First-principles data

Task: estimate the r2SCAN+rVV10 result for the TiN(100)-supported Sb_6 cluster (bare support) (unreacted adsorbed state) (remark: this method missed its lab check).
Answer: energy of the heaped or upright form less the flat-lying form -0.15 eV

Task: estimate the r2SCAN+rVV10 result for the ZrN(100)-supported Ir_3 cluster (bare support) (unreacted adsorbed state) (remark: this method missed its lab check; the program warned about an electronic state).
Answer: energy of the heaped or upright form less the flat-lying form -0.22 eV

Q: What does RPBE give for cluster of 5 Ta atoms on Cu(111) (unreacted adsorbed state) (remark: the same calculation in r2SCAN+rVV10 missed its lab check)?
A: The energy of the heaped or upright form less the flat-lying form is -0.63 eV.

Q: What does PBEsol give for the IrO$_2$(110)-supported Ru_6 cluster (bare support) (unreacted adsorbed state) (remark: the same calculation in r2SCAN+rVV10 missed its lab check; may include a change of the surface itself; the thin slab distorts)?
A: The energy of the heaped or upright form less the flat-lying form is -1.48 eV.

Q: What does RPBE give for Pt ad-cluster of 5 atoms on Pt(111) (unreacted adsorbed state) (remark: the same calculation in r2SCAN+rVV10 missed its lab check)?
A: The energy of the heaped or upright form less the flat-lying form is 0.41 eV.

Task: estimate the rev-vdW-DF2 result for a 3-atom copper nucleus on the surface of monolayer MoSe$_2$ (unreacted adsorbed state) (remark: the same calculation in r2SCAN+rVV10 missed its lab check).
Answer: energy of the heaped or upright form less the flat-lying form -0.26 eV

Task: estimate the rev-vdW-DF2 result for a 4-atom Pd cluster on α-cristobalite SiO2(101) with 4.9 single silanols per nm² (unreacted with the surface) (remark: the same calculation in r2SCAN+rVV10 missed its lab check; may include a change of the surface itself; the flat form isn't level).
Answer: energy of the heaped or upright form less the flat-lying form -1.57 eV

Q: What does HSE06+D3(BJ)//r2SCAN+rVV10 give for a 6-atom Ag cluster on bare Ge(100), with buckled dimers (p(2×2)) (unreacted with the surface) (remark: the same calculation in r2SCAN+rVV10 missed its lab check; may include a change of the surface itself; an atom lies within the surface; the program warned about an electronic state)?
A: The energy of the heaped or upright form less the flat-lying form is 0.30 eV.

Q: What does HSE06+D3(BJ)//r2SCAN+rVV10 give for an Au cluster of 4 atoms on the Si(111) surface, each top Si site bearing a single CH$_3$ (unreacted adsorbed state) (remark: the same calculation in r2SCAN+rVV10 missed its lab check; may include a change of the surface itself; the flat form may be barely stable, or a saddle)?
A: The energy of the heaped or upright form less the flat-lying form is -0.42 eV.

Q: What does PBEsol give for W_2/α-MoO$_3$(010) (clean surface) (unreacted adsorbed state) (remark: the same calculation in r2SCAN+rVV10 missed its lab check; a much lower form may have been missed)?
A: The energy of the heaped or upright form less the flat-lying form is 4.43 eV.

Task: estimate the r2SCAN+rVV10 result for a cluster of 3 Al atoms on the clean β-Si$_3$N$_4$(0001) surface (unreacted adsorbed state) (remark: this method missed its lab check; the surface is metastable, as it has a lower form).
Answer: energy of the heaped or upright form less the flat-lying form 2.75 eV

Task: estimate the RPBE result for a 5-atom W cluster on bare TaC(100) (unreacted with the surface) (remark: the same calculation in r2SCAN+rVV10 missed its lab check).
Answer: energy of the heaped or upright form less the flat-lying form -0.72 eV

Task: estimate the PBEsol result for a 3-atom Pt cluster on bare AlN(10-10) (unreacted with the surface) (remark: the same calculation in r2SCAN+rVV10 missed its lab check).
Answer: energy of the heaped or upright form less the flat-lying form 0.83 eV

Task: estimate the RPBE result for a supported W_4 cluster on bare θ-TaN(0001), Ta-terminated (unreacted adsorbed state) (remark: the same calculation in r2SCAN+rVV10 missed its lab check).
Answer: energy of the heaped or upright form less the flat-lying form 1.46 eV

Q: What does rev-vdW-DF2 give for Ir_2 cluster on graphene (unreacted adsorbed state) (remark: the same calculation in r2SCAN+rVV10 missed its lab check)?
A: The energy of the heaped or upright form less the flat-lying form is -0.45 eV.

Task: estimate the rev-vdW-DF2 result for Ag_5/α-Al$_2$O$_3$(0001) (clean surface) (unreacted adsorbed state) (remark: the same calculation in r2SCAN+rVV10 missed its lab check; the flat form isn't level).
Answer: energy of the heaped or upright form less the flat-lying form 0.27 eV